formula  space group  theory  mixing enthalpy with respect to I4/mmm Li4OBr2 and I4/mmm Li4OCl2 [meV/atom]
Li8O2BrCl3  Amm2  HSE  4.057
orthorhombic Li4OBrCl  #63  GGA-PBEsol  5.519